{"compound": "ZrO2 with the monoclinic P21/c structure and dual cation substitution by Ga (3.12%) and Nb (3.12%)", "system": "zero pressure, one Zr30GaNbO64 SQS", "method": "GGA-PBEsol", "remark": "not checked against measurements", "pseudocubic lattice parameter, shortest axis [angstrom]": 5.115, "pseudocubic lattice parameter bpc, with apc ≤ bpc ≤ cpc [angstrom]": 5.189, "length of the longest pseudocubic cell edge [angstrom]": 5.296}
{"compound": "V(NMe2)4 adsorbed on α-cristobalite SiO2(101) with 4.9 single silanols per nm²", "system": "coverage 0.61 per nm², reacted: VC8H26N4 (with H2 from the surface, on O)", "method": "r²SCAN+rVV10", "remark": "this method missed its lab check; other products may be lower", "reactive chemisorption energy, gas-phase reference (negative = exothermic) [eV]": -2.08}
{"compound": "single Mo-for-Si substitution in the terminating Si plane of PtSi(011)", "system": "unit cell with b < a < c, Mo leaves the site during geometry optimization", "method": "BEEF-vdW on rescaled rev-vdW-DF2 geometries", "remark": "the same calculation in rev-vdW-DF2 missed its lab check on pure metals", "Mo_Si defect formation energy with chemical potentials from solid Mo and solid Si [eV]": 2.64, "impurity segregation energy, E(this site) − E(same site type 5.1 Å deep) [eV]": -0.42}
{"compound": "HfZrO4", "space_group": "P-1", "system": "interstitial Ta, an ordered alloy", "method": "G₀W₀@r²SCAN + r²SCAN relaxation energies", "remark": "a lower state may be missing; spin-orbit coupling matters here, and is left out; less sure for a partly filled d or f shell; the host's gap may be too narrow; not converged with the cell's size; not checked against measurements", "(+2/+3) CTL above the VBM [eV]": 3.31, "(+1/+2) CTL above the VBM [eV]": 4.04}
{"compound": "amorphous In-Ga-Zn-O (In:Ga:Zn = 5:1:6)", "system": "H atom (neighbours Zn at 1.63 Å (which has 3 O), Zn at 1.76 Å (4 O); nearest O at 2.37 and 2.42 Å) at interstitial H (charge 0; as H on metal; nearest metals Zn at 1.6 Å, Zn at 1.8 Å, Zn at 2.4 Å, Zn at 3.2 Å and Zn at 3.3 Å)", "method": "HSE06 on r²SCAN geometries", "remark": "a learned potential made the glass; the structure isn't a minimum in HSE06; this form is never the stable one in HSE06", "one-third of the trace of the ¹H hyperfine tensor [MHz]": 392, "¹H hyperfine coupling tensor principal component (smallest in magnitude) [MHz]": 390, "second-strongest principal hyperfine coupling to the hydrogen-1 nucleus [MHz]": 391, "A_max(¹H) (hyperfine principal value of largest magnitude) [MHz]": 394}
{"compound": "diamond (carbon)", "system": "V_C, total magnetic moment 1 μB for q = +1 and 0 μB for q = 0", "method": "HSE", "remark": "the spin is unsure; may be a broken-symmetry spin state; such barriers missed their lab check, and real ones can be far lower", "Eb,p (classical, CC diagram, q = 0 before capture) [eV]": 0.99, "hole capture barrier from Marcus theory (initial charge state 0) [eV]": 1.03}
{"compound": "cubic Au (gold)", "space_group": "No. 225", "system": "glide on (111) with slip vector 1/6[11-2], second-layer slip adjacent to an intrinsic SF, as for deformation twinning", "method": "r²SCAN", "remark": "not checked against measurements", "γ_usf above the defect-free crystal, relaxed only along the plane normal [mJ/m²]": 90.4, "normalised shear displacement at the peak of the γ-line, out-of-plane relaxation only": 0.5, "peak restoring shear stress from the GSFE curve, normal-only relaxation [GPa]": 1.11, "total fault energy after complete slip with respect to the perfect lattice (normal relaxation only) [mJ/m²]": 31.4}
{"compound": "B2 ruthenium aluminide", "space_group": "No. 221", "system": "geometry optimized at the r²SCAN level", "method": "GGA-PBEsol", "G/A (ballistic) across (001) [×10¹⁵ S/m²]": 1.27, "G/A (ballistic) across (110) [×10¹⁵ S/m²]": 1.37, "G/A (ballistic) across (111) [×10¹⁵ S/m²]": 1.39}
{"compound": "amorphous HfO2 film on amorphous In3GaZn2O8", "system": "O atom (bonded to 3 In at 2.05 to 2.25 Å and 1 Hf at 2.26 Å; 0.7 Å into the amorphous In3GaZn2O8 from the interface) in a stack", "method": "HSE06 ΔSCF", "remark": "atoms' shifts narrowly missed their lab check; one small model of the interface", "O 1s CLS vs. mean BE inside a-In3GaZn2O8 [eV]": 0.06}
{"compound": "cubic Mo (molybdenum)", "space_group": "No. 229", "system": "P_i, most favorable position, P 6-fold coordinated by Mo, with respect to P in gaseous P2", "method": "r²SCAN", "remark": "not checked against measurements", "dissolution energy neglecting zero-point vibrations [eV]": 2.93, "ZPE-corrected solution energy [eV]": 3.00}
{"compound": "amorphous HfO2 with 6.7 OH per nm²", "system": "reaction C4H12NSi* + H2O → C4H13NOSi + H* at a full inhibitor layer of bis(dimethylamino)dimethylsilane (bound by SiMe2(NMe2)2 + H* → SiC4H12N* + C2H7N; 1.7 per nm²), 1.19 nm² cell", "method": "r²SCAN+rVV10", "remark": "one patch of a glass that a learned potential made", "interatomic distance across the newly formed H–O bond in the relaxed product [angstrom]": 0.96}
{"compound": "cubic GaAs (gallium arsenide)", "space_group": "No. 216", "system": "N substituting for As at the (111) coherent twin boundary, ortho-twin, in the 0 charge state", "method": "r²SCAN (VASP)", "remark": "not checked against measurements", "segregation energy at the site closest to the fault plane (negative = bound) [eV]": 0.015, "ΔE_seg (most favorable site near the fault, negative = segregation favored) [eV]": 0.005, "change in the fault energy per 1% of sites (of the As sites, estimated for a dilute random solution) [mJ/m²]": -0.4}
{"compound": "gas-phase dissociative electron attachment e⁻ + GeMe3(CH2Ph) → GeMe3 + CH2Ph⁻", "method": "r²SCAN-D4//ωB97X-D3(BJ)", "remark": "not checked against measurements", "thermochemical threshold Eth(0 K) [eV]": 1.89}
{"compound": "clean Ru(0001)", "system": "dicarbonyl(cyclopentadienyl)cobalt adsorbed, 1.01 nm² supercell, gas pressure 10 Pa", "method": "transition-state theory on optB88-vdW//r²SCAN+rVV10", "remark": "not checked against measurements", "log₁₀ of the equilibrium fractional surface coverage of the undissociated molecule at 250 °C, reactions excluded": 0.0}
{"compound": "Yb-doped zinc-blende GaN (16.7% of cations replaced)", "system": "zero pressure, one Ga40Yb8N48 SQS", "method": "DFT-LDA", "remark": "not checked against measurements", "cell parameter a [angstrom]": 4.559}
{"compound": "orthorhombic LaMgRh", "space_group": "No. 62", "system": "r²SCAN geometry, b < a < c setting", "method": "LAK", "G/A (ballistic) across (001) [×10¹⁵ S/m²]": 0.199, "G/A (ballistic) across (100) [×10¹⁵ S/m²]": 0.260, "G/A (ballistic) across (010) [×10¹⁵ S/m²]": 0.349, "G/A (ballistic) across (110) [×10¹⁵ S/m²]": 0.331, "G/A (ballistic) across (101) [×10¹⁵ S/m²]": 0.257, "G/A (ballistic) across (011) [×10¹⁵ S/m²]": 0.345}